Computed values

Tris(tert-butoxy)(hydroxy)silane adsorbed on a full inhibitor layer of butanethiol (bound by BuSH → C4H9S* + ½ H2; 5.7 per nm²), less one molecule per cell, on clean ruthenium (0001) surface (slab cell with a surface area of 1.57 nm²) was studied in r2SCAN+rVV10, where its shortest H(molecule)–H(inhibitor) distance equals 2.03 Å, its z-position of the precursor Si relative to the top heavy atom of the undisturbed layer equals 2.0 Å and its net charge of the adsorbed molecule by Bader charge analysis equals 0.00 e. Within r2SCAN+rVV10, (cyclopentadienyl)tris(dimethylamido)hafnium adsorbed on a full inhibitor layer of aniline (bound by aniline → C6H6N* + ½ H2; 2.7 per nm²) on clean tungsten (110) surface (slab cell with a surface area of 1.48 nm²) is found to have a shortest H(molecule)–H(inhibitor) distance of 2.05 Å, a z-position of the precursor Hf relative to the top heavy atom of the undisturbed layer of 1.7 Å and a net charge of the adsorbed molecule by Bader charge analysis of -0.01 e. Bis(ethylcyclopentadienyl)ruthenium adsorbed on a full inhibitor layer of isopropanol (bound by iPrOH → C3H7O* + ½ H2; 3.4 per nm²) on bare Cu(111) (1.48 nm² cell) was studied in r2SCAN+rVV10, where its shortest H(molecule)–H(inhibitor) distance equals 2.29 Å, its z-position of the precursor Ru relative to the top heavy atom of the undisturbed layer equals 3.3 Å and its net charge of the adsorbed molecule by Bader charge analysis equals 0.01 e. Within r2SCAN+rVV10, bis(1-dimethylamino-2-propoxo)copper adsorbed on a full inhibitor layer of (dimethylamino)trimethylsilane (bound by SiMe3(NMe2) + H* → SiC3H9* + C2H7N; 2.8 per nm²) on non-crystalline SiO2 with 4.1 surface OH groups per square nanometer (slab cell with a surface area of 1.45 nm²) (remark: crowded by its periodic images; one patch of a glass that a learned potential made; the slab has a lower form) is found to have a shortest H(molecule)–H(inhibitor) distance of 2.24 Å, a z-position of the precursor Cu relative to the top heavy atom of the undisturbed layer of 2.0 Å and a net charge of the adsorbed molecule by Bader charge analysis of 0.02 e.